According to PBEsol at r2SCAN's lattice, Si on La's site next to Y on La's site in hexagonal La2O3 (P-3m1) (charge +1, C1 but nearly Cs symmetry, local vibrational mode: the 3rd highest of 4, mainly a stretch of O-Si) (remark: its lab check passed, but had no case like this) has a harmonic vibrational wavenumber of 788 cm⁻¹.

According to rev-vdW-DF2, the band of the symmetric Mo-F stretch of F bonded to Mo (mixed with the Al-O stretch of OH bonded to two Al; bend of OH bonded to two Al; one mode per cell) at the reacting site before the step O-H* + O-MoF5* → (O)2MoF4* + HF (earlier: MoF6 binds at O-H and loses F as HF) on surface-hydroxylated α-Al2O3(0001) with bridge-bonded OH at an areal density of 15.3 nm⁻² (simulation cell of 1.4 nm²) (remark: such values missed their lab check in r2SCAN+rVV10; less sure, as it couples to atoms that were held) has an ω_harm of 668 cm⁻¹.

According to r2SCAN+rVV10, the band of the N-H stretch of hydrogen-bonded NH2 bonded to Si (one mode per cell) at the reacting site after the step N-HfCl2(NH2)* + NH3 → N-HfCl(NH2)2* + HCl (earlier: HfCl4 binds at N-H and loses Cl as HCl, then NH3 replaces the grafted group's Cl with NH2, releasing HCl) on β-Si3N4(0001) with 6.0 NH2 and 6.0 NH per nm² (1.5 nm² cell) (remark: such values missed their lab check in r2SCAN+rVV10; the product may have lower forms) has an ω_harm of 3282 cm⁻¹ and a harmonic frequency with H replaced by D of 2391 cm⁻¹.

At the r2SCAN+rVV10 level, the band of the bend of CH bonded to C and Si (the lower in wavenumber of 2 such; one mode per cell) at the reacting site after the step C2H2(g) → C2H2* (at the two atoms of one dimer (bare Si and bare Si)) on otherwise H-covered Si(001)-2×1 (2.4 nm² cell) (remark: the product may have lower forms) shows an ω_harm of 704 cm⁻¹ and a harmonic frequency with H replaced by D of 554 cm⁻¹.